Computed values

## orthorhombic La6PtAg5 (No. 65), (001) slab, outermost layer 3 Ag, subsurface 3 La and, on the other side, outermost layer 3 La, subsurface PtAg2
r2SCAN meta-GGA results
average surface energy of the two slab faces: 0.96 J/m²
mean surface stress (f_xx + f_yy)/2 (tension positive): 0.5 N/m

## rhombohedral SrC2O2N2 (No. 161), O-site vacancy, 18b lattice site, (x, y, z) = (0.17, 0.42, 0.54), host decomposition phases as chemical reservoirs
r2SCAN with HSE06 band edges results
remark: further charges may be stable
formation energy at the VBM for charge state +2: -0.63 eV
formation energy at the VBM for charge state +1: -0.10 eV
formation energy at the VBM for charge state 0: 1.98 eV
formation energy at the VBM for charge state -1: 6.81 eV
formation energy at the VBM for charge state -2: 11.87 eV

## trigonal Sr3ZnTa2O9 (No. 164), (10-11) slab, outermost layer a half-occupied layer of ZnO2, subsurface SrO, from the bulk band edges
r2SCAN meta-GGA results
conduction band minimum below the vacuum level: 2.1 eV

## rhombohedral Ga3O3(PO4) (No. 160), Sm incorporated on the Ga sublattice
r2SCAN with HSE06 band edges results
remark: further charges may be stable
E_ZPL (electron capture, initial charge +1): 3.96 eV
Franck–Condon relaxation energy on electron trapping by the +1 charge state: 1.79 eV
avg. phonon energy (e⁻ capture at q = +1): 75 meV
classical barrier for electron capture by multiphonon emission at a center of charge +1: 0.66 eV
emission peak energy for radiative electron capture in charge state +1: 2.17 eV
luminescence band width at room temperature for capture of an electron by the defect with charge +1: 0.91 eV

## ZnTe (P63mc), interstitial Zn
DD-RSH-CAM results
remark: further charges may be stable
(+/2+) charge transition level above the VBM: 1.22 eV
(+/2+) charge transition level below the CBM: 1.59 eV
(0/+) charge transition level above the VBM: 1.45 eV
(0/+) charge transition level below the CBM: 1.37 eV

## tetragonal LaMn2Ge2 (No. 139), neutral Ge-site vacancy, under germanium-rich conditions
r2SCAN meta-GGA results
formation energy: 2.2 eV

## celsian (BaAl2Si2O8), (11-1) slab, outermost layer AlSi, subsurface 2 O, from the bulk band edges
r2SCAN meta-GGA results
valence band maximum below the vacuum level: 6.7 eV

## cubic In2O3, interstitial As atom
DD-RSH-CAM results
(0/+) charge transition level above the VBM: 3.67 eV
(0/+) charge transition level below the CBM: 0.03 eV

## tetragonal Cu2MgTiS4 (No. 121), Zn incorporated on the Cu sublattice
HSE06 hybrid DFT results
remark: further charges may be stable
(0/+) charge transition level above the VBM: 1.39 eV
(0/+) charge transition level below the CBM: 0.56 eV

## orthorhombic Si2(CN2)N2 (No. 41), interstitial Ti atom
HSE06 hybrid DFT results
E_ZPL (electron capture, initial charge +1): 2.94 eV
Franck–Condon relaxation energy on electron trapping by the +1 charge state: 1.71 eV
avg. phonon energy (e⁻ capture at q = +1): 55 meV
lower limit of the Huang-Rhys parameter for electron capture at q = +1: 31.3
classical barrier for electron capture by multiphonon emission at a center of charge +1: 0.22 eV
emission peak energy for radiative electron capture in charge state +1: 1.22 eV

## hexagonal TiTaGaC (No. 186), (10-10) slab, outermost layer Ga (out of TiTaGa), subsurface TiTa (out of TiTaGa) and 2 C
r2SCAN meta-GGA results
γ_surf: 2.1 J/m²

## monoclinic CsPd2Bi2 (No. 12), bismuth–palladium anti-site defect pair, charge: 0
r2SCAN+rVV10 results
energy cost of swapping two nearby atoms: 1.71 eV

## CsSi(P2O7)F (P21), F vacancy, in the growth that favours it most
r2SCAN with HSE06 band edges results
formation energy at the VBM for charge state +1: -2.45 eV
formation energy at the VBM for charge state 0: 2.45 eV
formation energy at the VBM for charge state -1: 8.08 eV

## wurtzite BeO, Be-site vacancy next to a Be-site vacancy
r2SCAN meta-GGA results
remark: v_Be–v_Be can rearrange into a lower defect
(−/0) charge transition level above the VBM: 1.07 eV
(2−/−) charge transition level above the VBM: 1.70 eV

## orthorhombic PtF4 (No. 43), F-site vacancy, 16b site (0.12, 0.09, 0.78), under growth conditions most favorable to the defect
r2SCAN with HSE06 band edges results
remark: further charges may be stable
formation energy at the VBM for charge state 0: 0.52 eV
formation energy at the VBM for charge state -1: 3.33 eV

## monoclinic CaV2O6 (No. 12), Li incorporated on the Ca sublattice, defect formation energy minimized over growth conditions
r2SCAN with HSE06 band edges results
remark: further charges may be stable
defect formation energy with E_F halfway between the VBM and CBM: 1.11 eV